Computed values

| Compound | Space group | Case | Theory | Remark | Result |
|---|---|---|---|---|---|
| W₆NbTa | Pmmm, #47 | - | PBEsol+DMFT | - | largest persistent d-electron local moment in the paramagnet 0.000 μB; largest instantaneous d-shell moment m_inst 1.699 μB; quasiparticle mass renormalization 1.010 |
| Sn₂Zr₂S₃Se₅ | P3m1, #156 | neutral Sn(S) center (site 3 of 3), 36-atom cell | rVV10 | doubtful: the moment doesn't fit the electron count, so bands are partly filled on this k-mesh | M_tot per cell 1.246 μB; largest local spin magnetic moment μ_spin 0.318 μB |
| AlNi₂Mg(110) surface | P4/mmm, #123 | 8.1 Å film | HSE | doubtful: it includes the strain energy of another functional's geometry | surface energy 1.49 J/m2 |
| Au₂La | - | film with its surfaces parallel to the (110) planes, about 8 Å thick, with Cu for the outermost Au | BLYP | - | electronic density of states near the Fermi level (within about 0.2 eV) 0.822 states/eV per atom |
| BiMgBa₂O₆ | Fm3̄m, #225 | Cd(Mg) center, 1 in 4 | r²SCAN | - | unit-cell parameter a 8.400 Å; doped-site bond distance d_avg, averaged over the 6 nearest neighbours 2.161 Å; volumetric strain based on volume per atom 2.009 % |
| Sc₂S(101̄0) surface | P6₃/mmc, #194 | 11.9 Å film | PET-OMat-S (machine-learned potential) | - | surface energy 1.14 J/m2 |
| Si2Ge3C3 | Cm | - | BEEF-vdW | - | ΔE_mix vs. I4̄2m Si₅C₃ and I4̄2m Ge₅C₃ 46.96 meV atom⁻¹ |
| Al₃Nb₂ | Fdd2, #43 | - | AM05 | - | electronic density of states near the Fermi level (within about 0.4 eV) 0.551 states/eV per atom |
| HfZr4C4N | I4/mmm | (110) surface, 9.3 Å film | r2SCAN+SOC | - | workfunction 3.48 eV |
| Al₂MoW₅ | P4̄m2, #115 | Ge(Al) center, 1 in 8 | r2SCAN+SOC | - | electronic density of states near the Fermi level (within about 0.4 eV) 0.406 states/eV per atom |
| Sn₂CdPbSe₄ | Pm, #6 | Sb(Sn) center (site 2 of 2), 1 in 8 | vdW-DF2 | - | calculated HOMO-LUMO energy gap ΔEHL 0.000 eV |
| Sr₆TeS₄Se | C2/m, #12 | - | MACE-MPA-0 (machine-learned potential) | - | mean atomic volume 30.1 Å^3/atom |
| Au₃La₃As₂PH₃ | R3, #146 | - | r²SCAN | - | polycrystalline transverse sound velocity 2.288 km s⁻¹; ΘD (elastic) 286.7 K |
| Ru₆Nb₂B | Fm3̄m, #225 | Ta(Nb) center, 1 in 8 | r²SCAN | - | unit-cell parameter a 7.900 Å; doped-site bond distance d_avg, averaged over the 12 nearest neighbours 2.792 Å; volumetric strain based on volume per atom -0.016 % |
| AlNb | P4/nmm, #129 | - | HSE | - | mean atomic volume 17.3 Å^3/atom |
| Hf₃Ca₂O₈(110) surface | C2/m, #12 | 10.9 Å film | HSE | - | calculated bandgap 5.21 eV |